product complex of the vapor-phase ligand redistribution Al(C2H5)2Cl + Zn(C2H5)2 → Al(C2H5)3 + Zn(C2H5)Cl, singlet spin state / PW6B95-D3(BJ)//ωB97X-D3(BJ) (remark: not checked against measurements) / relative enthalpy ΔH at 298 K (isolated reactants taken as zero) -69.8 kJ/mol
a single Ni adatom at a B step (with a triangular microfacet) of Ag(111) / GGA-PBEsol (remark: the same calculation in r2SCAN+rVV10 missed its lab check on metal adatoms) / step-foot adsorption energy, E_ads = E(slab+atom) − E(slab) − E(atom) -3.894 eV
Si_i near the SiO2/Si3N4 interface, 1.8 Å into the amorphous SiO2 from interface 1, bonded to 1 N + 2 O + 1 Si at charge +2, bonded to 2 O + 2 Si at charge 0 / HISS (remark: one site in one model; includes a wider rearrangement of the stack; the defect moves or rebonds away from this site; not converged with the cell's size; the same calculation in HSE06 missed its lab check) / +2/0 CTL referenced to the VBM of amorphous Si3N4 2.13 eV
an O vacancy near the interface of amorphous La2O3 on amorphous SiO2, 0.3 Å into the amorphous SiO2 from interface 1, total charge 0, reaction: the O vacancy + H2 → 2 H on its cations / r2SCAN+rVV10 (remark: one path at one site in one model; the H2 is bound to the site; not checked against measurements) / TS energy referenced to the separated reactants, neutral site and gas-phase H2 0.31 eV / FS energy referenced to the separated reactants, neutral site and gas-phase H2 -0.59 eV
cubic boron arsenide (BAs) (F-43m, cubic), (111)[11-2] shear with a fixed superimposed hydrostatic pressure of 4 GPa, other stresses relaxed to their hydrostatic values, stress and strain in excess of the hydrostatic preload / r²SCAN / smallest boron–arsenic separation at maximum stress between atoms that were neighbours at zero strain 2.02 angstrom / length of the longest original B–As bond at the stress maximum 2.23 angstrom
4H-silicon carbide, silicon vacancy defect complexed with a vanadium substitutional on silicon, 4H polytype, charge -2, spin 1/2, on the hexagonal site of Si and the quasi-cubic site of Si, about C1 symmetry, nucleus: Si with 4 C at 1.83 to 1.91 Å, 1.83 Å from the atom with the most spin, the lower in isotropic coupling's size of 2 such / r2SCAN on HSE06 geometries (remark: the ground state is unsure; the isotropic part lacks core polarization) / ²⁹Si isotropic hyperfine coupling constant 26.5 MHz / anisotropic ²⁹Si hyperfine constant b (A∥ = a + 2b) 0.49 MHz
atomic H adsorbed on Si-terminated PtSi(011) (axes b < a < c) precovered with 15.8 Si per nm², 1.58 nm² cell / optB88-vdW//rev-vdW-DF2 (remark: the same calculation in rev-vdW-DF2 missed its lab check on clean surfaces; the surface itself rearranges; the layer rearranges into a lower form than its reference; an adsorbed state may be short-lived; the search may have missed a lower arrangement of the layer) / formation energy relative to H2(g) -0.77 eV / shift in adsorption energy vs. the clean surface (positive if weaker) -0.14 eV
reaction RuCp2* → Ru(Cp)* + (Cp)* on Ru(10-15) precovered with 1.8 (Cp) per nm², in-plane cell area 1.69 nm² / harmonic transition-state theory on rev-vdW-DF2 (remark: this method missed its lab check on clean surfaces' barriers; an adsorbate's ring lies on the surface, and has nearly left its metal; may be too fast, as any rise to the separated fragments isn't counted) / log10 of the forward rate constant in s⁻¹ at 200 °C 10.8 / log10 of the forward rate constant in s⁻¹ at 300 °C 11.3 / log10 of the forward rate constant in s⁻¹ at 400 °C 11.6